Simulation summary

According to DD-PBE0, O_i in a-InGaZnO₄ (at a site where it rests at charge 0 as a peroxide ion, with O bonded to Ga at 1.95 Å, In at 2.29 Å, and O bonded to Ga at 1.90 Å, Zn at 1.97 Å, Fermi level at the conduction band minimum, against ½O2) (remark: a learned potential made the glass; not checked against measurements, and a related check on crystals missed; one site in one model) has a ΔEf (charge 0) of 0.90 eV and a ΔEf (charge -2) of -1.60 eV. According to optB88-vdW//r²SCAN+rVV10, FC6H4NH2 adsorbed on amorphous Al2O3 with 7.2 OH per nm² (1.11 nm² cell) (remark: not checked against measurements; one patch of a glass that a learned potential made; the slab has a lower form) has an energy of molecular adsorption, with negative values meaning bound of -1.52 eV. At the rev-vdW-DF2 level, *SiI₃ → *SiI₂ + *I on t-WSi₂(112) (tetragonal phase, Si-terminated) (remark: this method missed its lab check) shows an activation energy from the adsorbed reactant of 0.29 eV. At the ωB97M-V//ωB97X-D3(BJ) level, the gas-phase dissociative ionization e⁻ + SnMe2(tBu) → SnMe2 + tBu⁺ + 2 e⁻ (remark: not checked against measurements) shows a 0 K thermochemical threshold energy of 7.89 eV. According to DFT-PBEsol, monoclinic (P21/c) Hf0.5Zr0.5O2 with Y on 6.25% of the cation sites, Gd on 6.25% of the cation sites and compensating vacancies on 3.12% of the O sites (stress-free, one quasi-random Hf14Zr14Y2Gd2O62 cell) (remark: not checked against measurements) has an average ion-clamped dielectric constant ε∞ of 4.97. According to PBEsol ΔSCF on r²SCAN+rVV10 geometries, a surface N atom (bonded to 2 Al, and to W of the adsorbate; 0.2 Å above the adsorbate-free surface's top heavy atom; one of 2 alike) beside reacted WF6 (split into F4W (on Al and N) and 2 × F (on Al)) on bare AlN(10-10) (coverage 1.08 per nm²) (remark: its lab check passed, but had no case like this; other products may be lower) has a N 1s core ionization energy (relative to the vacuum level of the surface with no adsorbate, calibrated using one experimental peak) of 402.09 eV and a ΔEB(N 1s) relative to the substrate line of 0.73 eV. According to hybrid DFT (HSE06), strontium at the tin position (SrSn) in zinc orthostannate (P4₁22, #91) (remark: this charge state isn't settled) has a shortest Sr–O bond length, q = -2 of 2.31 Å and a Δr(Sr) from the lattice site, q = -2 of 0.17 Å. At the CCSD(T)//PBE0-D3(BJ) level, the gas-phase reaction SnEt4 + H2S → SnEt3(SH) + C2H6 (remark: not checked against measurements; the barrier from the reactants' complex may be much higher) shows a Δ‡H (one step, 298 K, from separated reactants) of 141.8 kJ/mol. At the transition-state theory on r²SCAN+rVV10 level, the etch step (*Si)2GeCl2 → the surface without it + GeCl2(g) (GeCl2 leaving; once the site has reacted with 1 Cl2) on Si0.5Ge0.5(100)-(2×1), with one Cl on each dimer atom (at a site where one Ge atom starts bonded to Cl at 2.14, Cl at 2.24, Si at 2.37, Si at 2.46 Å, 1.22 nm² cell) (remark: this method missed its lab check on barriers; a lower path may exist; includes the strain of a crowded layer; one random arrangement of the alloy) shows a log10(k/s⁻¹) for barrier crossing at 25 °C of -10.0, a log10(k/s⁻¹) for barrier crossing at 250 °C of 0.1 and a log10(k/s⁻¹) for barrier crossing at 600 °C of 5.4. According to r²SCAN+rVV10, the etch step *Ti + *OH + HCl(g) → *Ti-Cl + H2O(g) (HCl turning OH into H2O; once the site has reacted with 1 HCl) on bare rutile TiO2(110) (1.15 nm² cell) (remark: not checked against measurements; a better way to the gas may need less; no saddle was found; sensitive to the slab's thickness) has an overall barrier including desorption (largest rise from any state to a later one) of 1.94 eV. According to RPBE + Boltzmann transport, LuRh₃B₂ (P6/mmm, #191) (remark: the same calculation in r2SCAN missed its lab check; the mean free path is too short for Boltzmann transport to be reliable) has a ρa(373 K), phonon-limited of 121 uOhm cm, a phonon-limited electrical resistivity along c at 373 K of 21.2 uOhm cm and a directionally averaged electron-phonon resistivity at 373 K of 47.2 uOhm cm. At the PBEsol + Landauer transport level, chlorine at a coherent Σ3 (111)[11̄0] twin boundary in face-centered cubic copper (sitting substitutionally on Cu positions, solute excess counted as 6.02 solute atoms per nm²) (remark: the same calculation in r2SCAN missed its lab check on pure metals' clean boundaries; the solute hardly binds there; the solute's site lies off the boundary plane; the solute changed the boundary's structure; the solute may have parted the grains; may not be converged) shows an added area-specific resistance vs. the undoped boundary of 4.95 fΩ m², a RA product of 4.97 fΩ m², a mean reflection coefficient for electrons of 84.7 % and a ballistic Landauer conductance per unit area of 0.1704 ×10¹⁵ S/m².